Computed values

According to r2SCAN on r2SCAN+rVV10 geometries, a Cl atom (in ClHOSb; bonded to Sb) of the adsorbed product of the step O-SbCl2* + H2O → O-SbCl(OH)* + HCl (earlier: SbCl3 binds at O-H and loses Cl as HCl) on (101) face of alpha-cristobalite SiO2 carrying 4.9 hydroxyls per square nanometre as single silanols (coverage 0.61 per nm²) (remark: the product may have lower forms) has an atoms-in-molecules (AIM) charge on Cl in the ground state of -0.57 e.
At the RPBE//rev-vdW-DF2 level, the surface step NbF5* + Si* → NbF4* + SiF* on the Si-terminated NbSi2(10-12) surface carrying 13.7 preadsorbed Si per nm² (1.53 nm² cell) (remark: a ligand has nearly left the adsorbed molecule; the surface itself rearranges; the layer has a lower arrangement that the search missed) shows an E_a relative to separately adsorbed reactants of 0.63 eV.
At the HSE06-D3(BJ) on r2SCAN+rVV10 geometries level, one Cl atom on suspended single-layer 1H-MoS2 with one upper-face S replaced by O (remark: r2SCAN+rVV10 missed the one such barrier measured; bonds of the sheet break open; new bonds form within the sheet; partly strain, at r2SCAN+rVV10's lattice constant) shows a transition-state energy for permeation relative to the free atom of 6.00 eV, an energy relative to ½ Cl2 at the transition state for passing through of 7.32 eV and a TS energy for passing through the layer relative to the pristine-layer adatom of 6.80 eV.
According to DD-r2SCAN, substitutional copper on the titanium site in anatase TiO2 (No. 141) (net spin 2 μB at charge -1 and 1 μB at charge -2) (remark: the carrier changes its orbital on the way; the host also self-traps holes; from an extrapolated curve; such barriers missed their lab check, and real ones can be far lower) has an E_b,p (classical, CC diagram, q = -2 before capture) of 0.23 eV.
According to ωB97M-V//r2SCAN+rVV10, the etch reaction LaCl3(s) + DME(g) → LaCl3(DME)(g) (DME = 1,2-dimethoxyethane) of LaCl3 (bulk) (P63/m) (remark: only r2SCAN+rVV10 has a lab check's verdict) has a total reaction energy per atom removed of 1.83 eV.
According to RPBE//rev-vdW-DF2, Mo(N(CH3)2)4 adsorbed on the (321) face of molybdenum precovered with 13.2 oxygen atoms per square nanometre (1.67 nm² cell) (remark: the same calculation in rev-vdW-DF2 missed its lab check on clean surfaces; the layer has a lower arrangement that the search missed) has an adsorption energy E_ads (negative = bound) of -0.29 eV.
At the r2SCAN+rVV10 level, the reaction Si-Si + H2 → Si-H + H-Si of one molecule with one Si-Si bond in silicon-rich hydrogenated amorphous silicon nitride (SiN:H) with 13% H (modelled as Si52N56H16) (at one 2.43 Å bond picked as typical, with the attacked Si bonded to 1 H, 2 N and 1 Si, and the leaving Si to 3 N and 1 Si at angles of 91°, 98° and 145° to the bond, before the molecule comes) (remark: the glass is a bond-switching model) shows a net charge on the attacked Si by Bader partitioning of 2.26 e and a net atomic charge of the leaving Si from Bader analysis of 2.22 e.
At the LDA level, the P21/c monoclinic phase of Hf0.5Zr0.5O2 with Y dopants on 12.5% of cation sites and Mo co-dopants on 6.25% (stress-free, one quasi-random Hf13Zr13Y4Mo2O64 cell) (remark: not checked against measurements) shows a minimum pseudocubic lattice parameter of 5.092 Å, an intermediate pseudocubic lattice parameter of 5.184 Å and a longest pseudocubic lattice constant of 5.227 Å.
At the r2SCAN+rVV10//rev-vdW-DF2 level, the formation of Ru(CH2CHCHCH2)(CO)2* and CO* from Ru(CH2CHCHCH2)(CO)3* on ruthenium (0001) precovered with CH2CHCHCH2 at an areal density of 1.9 × 10¹⁴ cm⁻² (1.59 nm² cell) (remark: the same calculation in rev-vdW-DF2 missed its lab check on clean surfaces' barriers) shows a saddle-point energy with respect to the gaseous reactant of -3.96 eV and a coverage-induced shift of the transition-state energy from its clean-surface value, both relative to the gas phase of 0.16 eV.
At the r2SCAN+rVV10 level, a top Hf atom (originally bonded to 4 O and 3 Cl) carrying 3 NH2 (the surface has 3 Cl fewer) on chlorinated m-HfO2(-111), Cl areal density 9.2 × 10¹⁴ cm⁻² (1.31 nm² cell) (remark: includes the strain of a crowded layer) shows a net Bader charge on the Hf atom of 2.54 e, a total Bader charge of the ligands of -1.75 e, an outward displacement of the Hf atom of 2.35 Å, a d_min(Hf–surface) of 2.31 Å and a remaining back-bond count of the Hf atom to the surface of 2.
At the r2SCAN molecular dynamics level, the recoil ejection of SiHCl from the surface of Si0.5Ge0.5(100)-(2×1), with one H on each dimer atom, then modified (added HCl: 3.3 per nm²) (kick along the outward normal to the group SiHCl as a whole, which has 2 Si-Ge bonds to the surface and whose Si lies 3.49 Å below the highest atom, 1.22 nm² cell at 0 K, one trajectory after a recoil of 5.953 eV) shows a potential energy gained by the system at time 13.74 fs of 0.99 eV, a potential energy gained by the system at time 26.93 fs of 2.37 eV, a potential energy gained by the system at time 46.73 fs of 3.72 eV, a potential energy gained by the system at time 86.33 fs of 4.34 eV, a potential energy gained by the system at time 144.73 fs of 4.88 eV and a potential energy gained by the system at time 197.07 fs of 3.94 eV.
According to RPBE, S at a Cu site of the [001] Σ5 (310) symmetric tilt grain boundary in θ-CuAl2 (one solute atom per 0.91 nm²) (remark: not checked against measurements; the solute relaxes over 1 Å off that site) has a segregation energy from its most stable form, off the lattice sites beside an empty Cu site, in bulk CuAl2 (negative if bound) (most stable site) of -0.66 eV.
At the PBE0-D3(BJ)/SMD//B3LYP-D4 level, the aqueous etch step in which HF2⁻ breaks the Si-O bond of the Si(C2H5)(CH3)2-OSiH3 cluster (a model for a silylated oxide or low-k layer) (3 further explicit waters, etchant at 1 mol/L, associative path) (remark: this method missed its lab check; the change with temperature is unreliable) shows a log₁₀(k_TST/s⁻¹) per bond (80 °C, [etchant] = 1 M) of -3.0.
According to optB88-vdW//rev-vdW-DF2, Ni(CH3NC(CH3)NCH2) adsorbed on Ni/Si-terminated NiSi(010) (axes b < a < c) (remark: the same calculation in rev-vdW-DF2 missed its lab check) has a formation energy w.r.t. Ni(s) + CH4(g) + NH3(g) + H2(g) of 1.86 eV.
At the r2SCAN level, interstitial Br in hexagonal La2O3 (P-3m1) (in the lowest form on its migration path) (remark: not checked against measurements) shows a lowest principal value of the force dipole tensor at defect charge q = +1, Fermi level at the top of the valence band (positive when it dilates the crystal) of 22.5 eV, a middle principal elastic dipole moment at charge +1, Fermi level at VBM (sign convention: positive expands the crystal) of 26.1 eV and a P_max(q = +1, E_F = E_VBM), largest eigenvalue of the elastic dipole tensor (positive = expansion) of 31.3 eV.
At the r2SCAN on r2SCAN+rVV10 geometries level, a Ta atom (in C12H29N3Ta; bonded to 3 N, and to Si of the surface) of reacted Ta(NtBu)(NEt2)3 (split into C12H29N3Ta (on Si) and C4H10N (on Si)) on bare Si(100) p(2×2) surface with tilted dimers (coverage 0.42 per nm²) (remark: other products may be lower) shows an atoms-in-molecules (AIM) charge on Ta in the ground state of 2.04 e.
According to DLPNO-CCSD(T)/CBS//B3LYP-D4 plus ωB97M-V/SMD solvation, hydrolysis of the Si–N bond in the SiCN cluster model SiF3-N(CH3)2 by H2O in aqueous solution (3 further explicit waters, in pure water, associative path) (remark: this method missed its lab check; in ωB97M-V/SMD it lies below a neighboring minimum, so is no barrier from that side) has a G(TS3, 2 H transfers) − ΣG(isolated reactants) at 25 °C of 36.4 kJ/mol.
According to HSE06, Mg on Al's site next to N on O's site in alpha-Al2O3 (R-3c) (charge 0, spin 1, about C1 symmetry, nucleus: Al with 5 O at 1.80 to 1.94 Å and 1 N at 2.25 Å, 2.25 Å from the atom with the most spin) (remark: the isotropic part lacks core polarization) has a smallest-magnitude principal component of A(²⁷Al) of -6.19 MHz, a ²⁷Al principal hyperfine constant A_ii (middle in magnitude) of -12.8 MHz and a ²⁷Al principal hyperfine constant A_ii (largest in magnitude) of -12.9 MHz.
At the B3LYP-D4/C-PCM with no outer waters level, the [AsO2(C2O4)]³⁻ anion in water (trigonal pyramidal, singlet, ligand bound by 1 carboxyl O; ligand, in any protonation state: oxalate) shows a highest harmonic frequency of 1583 cm-1.
At the r2SCAN on HSE06 geometries level, substitutional rhenium on the magnesium site in B1 MgO (charge +2, spin 3/2, about Oh symmetry, nucleus: Re with 6 O at 2.04 Å, part of the defect and with the most spin) shows a Voronoi spin population of the atom of 2.194 electrons.
According to LAK on r2SCAN+rVV10 geometries, Tc-doped 2H-WS2 (P63/mmc) with 4.17% of W sites substituted (7.7×10²⁰ cm⁻³) (bulk layered crystal, periodic array of neutral dopants, at the undoped r2SCAN+rVV10 lattice, site symmetry mm2, no spin-orbit coupling) (remark: not checked against measurements; another form is close in energy, and other methods may prefer it) has a centroid of the second-lowest minority-spin Tc d band in the conduction band, measured from the valence band maximum of 2.13 eV, a lower edge of the second-lowest minority-spin Tc d band in the conduction band relative to the VBM of 1.97 eV, an E_top − E_VBM of the second-lowest minority-spin Tc d-derived level in the conduction band of 2.31 eV, a filling of the second-lowest minority-spin Tc d level in the conduction band of 0.0 % and an on-site Tc weight of the 2nd-lowest minority-spin Tc d state in the CB of 36 %.
At the r2SCAN+rVV10 with HSE06 band edges level, substitutional carbon on the sulfur site in stibnite Sb2S3 (on the 4c site with 3 Sb neighbours at a mean 2.72 Å, in the growth that favours it most, with chemical potentials relative to the elements of 0 eV for C and -0.53 eV for S) (remark: an unsure finite-size correction; not checked against measurements) shows a formation energy at the VBM for charge state +6 of -1.08 eV.
According to TASK on r2SCAN geometries, tellurium-doped Si3Ge (P-4m2) containing 1.9×10²⁰ cm⁻³ of substitutional Te_Si (0.521% of that sublattice) (ordered alloy, periodic array of neutral dopants, site beside 2 Si and 2 Ge, at the undoped r2SCAN lattice, site symmetry mm2, no spin-orbit coupling) (remark: the same calculation in HSE06 missed its lab check; another form is close in energy, and other methods may prefer it; its carriers are neither clearly free nor bound) has a calculated Δ(E_C − E_V) on doping for the host-like band edges of -0.030 eV.
According to one-shot HSE06 on r2SCAN+rVV10 orbitals and geometries, an unsupported 6-cation-layer (100) slab cleaved from ferroelectric o-HfO2 (Pca21) (polar axis c, 1×2 cell, bare, doped with 1 Ca for Hf and 1 O vacancy per 51 Å² cell, dopants in the middle layers) (remark: not checked against measurements; the doped film is only metastable; the k-mesh can miss a band edge) has an ionization energy of the surface with the higher vacuum level of 8.45 eV, an ionisation energy I measured to the lower of the slab's two vacuum levels of 7.92 eV, an E_EA on the high-vacuum-level side of the film of 3.39 eV, an electron affinity E_ea of the termination with the lower vacuum energy of 2.86 eV and a calculated bandgap (counting any surface states) of 5.06 eV.
According to r2SCAN + one-dimensional multiphonon theory with HSE06 coupling, substitutional silver on the zirconium site in m-ZrO2 (net spin 0 μB at charge -1 and 1 μB at charge -2) (remark: such values missed their lab check badly, and real capture can be far faster) has a σ_n(T = 300 K) for direct multiphonon capture of an electron at a defect of charge -1 of 1.5e-23 cm².
At the r2SCAN on HSE06 geometries level, substitutional manganese on the hafnium site in ordered Hf0.5Zr0.5O2 (No. 7) (polar orthorhombic phase, Hf and Zr in alternate (001) planes, charge -1, spin 2, about C1 symmetry, nucleus: Zr with 7 O at 2.04 to 2.25 Å, 3.37 Å from the atom with the most spin) (remark: hardly checked against measurements for such a metal; the isotropic part lacks core polarization; in a test radical the isotropic part was over 25% off the all-electron value) shows a b(⁹¹Zr) (axial hf coupling, A∥ = a + 2b) of -0.28 MHz.
According to r2SCAN+rVV10, the etch step (*Ge)GeH2(OH) + HF(g) → *GeH + GeH2F(OH)(g) (HF breaking the last Ge-Ge back bond) on Ge(111) surface with each topmost Ge atom bonded to one H atom (1.25 nm² cell) has a Ge-F distance at the transition state (a bond that the reaction forms) of 2.08 Å, a Ge-H distance at the transition state (a bond that the reaction forms) of 1.76 Å, a fluorine–hydrogen separation in the transition state for the bond that breaks of 1.32 Å, a TS bond distance of the Ge–Ge bond cleaved in the reaction of 2.89 Å and a TS imag. freq. (lower limit) of 905 cm-1.
According to r2SCAN, a Ga atom (bonded to 4 O at 1.83 to 1.85 Å) in amorphous gallium zinc oxide with an atomic Ga:Zn ratio of 1:1 (defect-free, quenched sample 5) (remark: such values missed their lab check; a learned potential made the glass) has a ⁷¹Ga QCC (C_Q) of -11.1 MHz and a quadrupole asymmetry parameter η of 0.39.
At the r2SCAN level, an O atom (bonded to 3 Ga; 3.10 Å from the defect) at an O vacancy holding two H (charge +2; as one H on metal and a hydroxyl; the missing O was bonded to 3 Ga; nearest metals Ga at 1.6 Å, Ga at 2.6 Å, Ga at 3.0 Å, Ga at 3.3 Å and Ga at 3.3 Å) in amorphous Ga-Zn oxide (Ga:Zn = 5:1) (remark: not checked against measurements; a learned potential made the glass; without the cell's charged background, about 0.2 eV higher per unit of positive charge; with the core hole its sign may differ) shows an initial-state O 1s core-level binding energy shift relative to the O average in the defect-free film of 0.47 eV and an initial-state oxygen 1s core-electron binding energy minus that of the same atom without the defect of 0.32 eV.
At the PBEsol + non-self-consistent spin-orbit coupling on rescaled r2SCAN geometries level, a free-standing 2.4 nm thick (0001) film of TaSi2 (P6222) (11 atomic layers, 300 K, current along [10-10]) (remark: not checked against measurements) shows a ballistic conductance per unit width G/W of 11.9 G₀/nm, a ballistic conductance per unit cross-sectional area of 0.386 ×10¹⁵ S/m², a ballistic conductance per unit area relative to bulk of 1.07 and an electrical conductivity normalized to the bulk value for the same constant relaxation time of 0.718.
At the HSE06 level, an added C atom (bonded to 1 C at 1.26 Å and 2 Si at 1.89 to 1.92 Å; 6.8 Å into the 4H-SiC from the interface at the Si face (0001) of 4H-SiC) at interstitial C (charge +2; 6.8 Å into the 4H-SiC from the interface at the Si face (0001) of 4H-SiC) in a stack of SiO2 on the polar faces of 4H-SiC (remark: one small model of the interface) shows a net charge on C from ground-state IAO population analysis of -0.27 e.
According to rev-vdW-DF2, the reaction Ru(acac)* + H* → Ru* + Hacac* on Al/Ru-terminated RuAl(110) (Hacac: acetylacetone (enol), acac: acetylacetonate) (remark: the saddle is only one stage's, and another may be higher; a much lower path may exist; DFT didn't follow the whole path) has a Ru-O separation at the saddle point for the dissociating bond of 2.17 Å, a transition-state O–H distance for the bond being formed of 1.32 Å, a magnitude of the imaginary vibrational wavenumber at the saddle point, slab kept rigid of 1126 cm-1, a total net Bader charge of the adsorbed species in the TS geometry of -1.84 e and a ΔZPE‡ (forward) of -0.07 eV.